DFT results

| compound | case | method | remark | result |
|---|---|---|---|---|
| nitrogen incorporated in place of oxygen in the amorphous InGaZnO$_{4}$ network | oxygen position formerly bound to one zinc (1.97 Å) and three indium atoms (2.06, 2.20, 2.21 Å) | DD-PBE0 | a learned potential made the glass; not checked against measurements, and a related check on crystals missed; a single hole may be bound too weakly; one site in one model | transition level below conduction band (+1/0) 2.14 eV; transition level below conduction band (0/-1) 1.54 eV; transition level above valence band (+1/0) 1.19 eV; transition level above valence band (0/-1) 1.79 eV |
| O interstitial in amorphous In-Ga-Zn-O (In:Ga:Zn = 2:3:1) | at the position where it settles into a peroxide moiety at charge 0, one O bridging Ga atoms at 1.93 and 1.96 Å, the other bridging Ga atoms at 2.00 and 2.07 Å | r²SCAN | a learned potential made the glass; not checked against measurements, and a related check on crystals missed; a single hole may be bound too weakly; one site in one model; includes a lasting rearrangement of the glass | transition level below conduction band (0/-1) 0.35 eV; transition level below conduction band (-1/-2) 1.02 eV; transition level above valence band (0/-1) 1.24 eV; transition level above valence band (-1/-2) 0.57 eV |
| an interstitial O2 molecule in amorphous In-Ga-Zn oxide (In:Ga:Zn = 3:1:1) | at a site beside a void where it rests at charge 0 as a triplet O2 molecule, with O bonded to no metal, and O bonded to no metal | HISS | a learned potential made the glass; not checked against measurements, and a related check on crystals missed; one site in one model | transition level below conduction band (0/-2) 0.37 eV; transition level below conduction band (0/-1) 0.44 eV; transition level below conduction band (-1/-2) 0.29 eV |
| fluorine incorporated in place of oxygen in an amorphous In-Ga-O network (In-to-Ga ratio of 1 to 5) | O site, d(Ga–O) = 1.80, 1.85, 1.95 Å in the defect-free cell | HISS | a learned potential made the glass; not checked against measurements; one site in one model | transition level below conduction band (+1/-1) 0.18 eV |
| an interstitial O2 molecule in amorphous In-Ga-Zn oxide (In:Ga:Zn = 2:1:2) | mean over sites beside voids | DD-PBE0 | a learned potential made the glass; not checked against measurements, and a related check on crystals missed | transition level below conduction band (0/-2) 0.77 eV; transition level below conduction band (0/-1) 0.93 eV; transition level below conduction band (-1/-2) 0.61 eV |
| chlorine incorporated in place of oxygen in an amorphous Ga-Zn-O network (Ga-to-Zn ratio of 1 to 5) | O site, originally CN = 4 with r(O–Zn) = 1.96, 2.00, 2.02, 2.03 Å | HSE06 | a learned potential made the glass; not checked against measurements; one site in one model; the ion has left its site, so it's more like an interstitial near a neutral vacancy | transition level below conduction band (+1/-1) -1.00 eV |
| nitrogen incorporated in place of oxygen in the amorphous In$_{2}$O$_{3}$ network | O site, originally CN = 4 with r(O–In) = 2.17, 2.18, 2.29, 2.37 Å | HISS | a learned potential made the glass; not checked against measurements, and a related check on crystals missed; a single hole may be bound too weakly; one site in one model | transition level below conduction band (+1/0) 0.43 eV; transition level below conduction band (0/-1) 0.00 eV; transition level above valence band (+1/0) 2.45 eV; transition level above valence band (0/-1) 2.88 eV |
| one N atom replacing one O atom in amorphous In-Ga-Zn oxide (In:Ga:Zn atomic ratio 2:2:1) | O site originally coordinated by three In (2.12, 2.19, 2.25 Å) and one Zn (2.13 Å) | HSE06 | a learned potential made the glass; not checked against measurements, and a related check on crystals missed; the RPA puts such levels lower in energy; one site in one model | transition level below conduction band (+1/-1) 0.82 eV |